DFT results

crystal & symmetry & system & functional & remark & result \\
\hline
3C-SiC & F-43m & Ir on Si's site & DFT-r2SCAN & the spin is unsure & unpaired electron count at charge +2 1; unpaired electron count at charge +1 0.0; unpaired electron count at charge 0 1; Ir site-projected magnetic moment inside the PAW augmentation sphere, defect charge +2 0.29 Bohr magnetons; Ir site-projected magnetic moment inside the PAW augmentation sphere, defect charge 0 0.32 Bohr magnetons \\
zinc blende Ge$_{0.5}$Si$_{0.5}$ & - & Ba$_{\mathrm{Si}}$ center & DFT-r2SCAN & - & unpaired electron count at charge 0 0.0; unpaired electron count at charge -1 1; unpaired electron count at charge -2 0.0; Ba site-projected magnetic moment inside the PAW augmentation sphere, defect charge -1 0.01 Bohr magnetons \\
o-HfO$_{2}$ & No. 29 & Ta$_{\mathrm{Hf}}$ center & DFT-r2SCAN & the spin is unsure & unpaired electron count at charge +1 0.0; unpaired electron count at charge 0 1; unpaired electron count at charge -1 2; unpaired electron count at charge -3 0.0; unpaired electron count at charge -5 0.0; Ta site-projected magnetic moment inside the PAW augmentation sphere, defect charge 0 0.67 Bohr magnetons \\
alpha-quartz SiO$_{2}$ & No. 154 & Ag$_{\mathrm{i}}$ center & DFT-r2SCAN & the spin is unsure; a lower state may be missing & unpaired electron count at charge +2 1; unpaired electron count at charge +1 0.0; unpaired electron count at charge -1 0.0; Ag site-projected magnetic moment inside the PAW augmentation sphere, defect charge +2 0.46 Bohr magnetons \\
ZrO2 & Pca21 & Nb on Zr's site & DFT-r2SCAN & the spin is unsure & unpaired electron count at charge +1 0.0; unpaired electron count at charge 0 1; unpaired electron count at charge -1 2; Nb site-projected magnetic moment inside the PAW augmentation sphere, defect charge 0 0.74 Bohr magnetons; Nb site-projected magnetic moment inside the PAW augmentation sphere, defect charge -1 1.37 Bohr magnetons \\
InAl7N8 & Cm & W on In's site, an ordered alloy & DFT-r2SCAN & the spin is unsure & unpaired electron count at charge +3 0.0; unpaired electron count at charge +2 1; unpaired electron count at charge +1 2; unpaired electron count at charge 0 3; unpaired electron count at charge -1 4; W site-projected magnetic moment inside the PAW augmentation sphere, defect charge +2 0.78 Bohr magnetons \\
cubic AlAs & - & Ni$_{\mathrm{Al}}$ center & DFT-r2SCAN & - & unpaired electron count at charge -1 2; unpaired electron count at charge -2 1; Ni site-projected magnetic moment inside the PAW augmentation sphere, defect charge -1 1.24 Bohr magnetons; Ni site-projected magnetic moment inside the PAW augmentation sphere, defect charge -2 0.77 Bohr magnetons \\
hawleyite (CdS) & - & Sb$_{\mathrm{S}}$ center & DFT-r2SCAN & the spin is unsure & unpaired electron count at charge +5 0.0; unpaired electron count at charge +3 0.0; unpaired electron count at charge 0 1; unpaired electron count at charge -1 0.0 \\
ordered Ga$_{0.125}$Al$_{0.875}$N & No. 8 & Mo$_{\mathrm{Al}}$ center, ordered compound, not a random alloy, Wyckoff site 4b, 4 × N at d$_{avg}$ = 1.89 Å & DFT-r2SCAN & the spin is unsure & unpaired electron count at charge +3 0.0; unpaired electron count at charge +2 1; unpaired electron count at charge +1 2; unpaired electron count at charge -2 5; Mo site-projected magnetic moment inside the PAW augmentation sphere, defect charge +2 0.80 Bohr magnetons; Mo site-projected magnetic moment inside the PAW augmentation sphere, defect charge +1 1.60 Bohr magnetons \\
beta-Si3N4 & P63/m & interstitial Pt & DFT-r2SCAN & the spin is unsure; a lower state may be missing & unpaired electron count at charge +1 1; unpaired electron count at charge 0 0.0; unpaired electron count at charge -2 0.0; Pt site-projected magnetic moment inside the PAW augmentation sphere, defect charge +1 0.68 Bohr magnetons \\
ordered Ge$_{0.25}$Si$_{0.75}$ & No. 115 & Ba$_{\mathrm{Ge}}$ center, chemically ordered alloy & DFT-r2SCAN & - & unpaired electron count at charge 0 0.0; unpaired electron count at charge -1 1; Ba site-projected magnetic moment inside the PAW augmentation sphere, defect charge -1 0.01 Bohr magnetons \\
ordered Hf$_{0.5}$Zr$_{0.5}$O$_{2}$ & No. 65 & Fe$_{\mathrm{Hf}}$ center & DFT-r2SCAN & - & unpaired electron count at charge +1 3; unpaired electron count at charge 0 4; unpaired electron count at charge -1 5; unpaired electron count at charge -2 4; unpaired electron count at charge -3 3; Fe site-projected magnetic moment inside the PAW augmentation sphere, defect charge +1 2.68 Bohr magnetons \\
B3 AlSb & - & N$_{\mathrm{Sb}}$ center & r2SCAN+rVV10 & - & unpaired electron count at charge 0 0.0; unpaired electron count at charge -1 1; unpaired electron count at charge -2 0.0; N site-projected magnetic moment inside the PAW augmentation sphere, defect charge -1 0.07 Bohr magnetons \\